DFT results

r2SCAN+rVV10 gives an InSnS3(11-23) slab (space group R-3) a surface energy of 0.30 J/m2.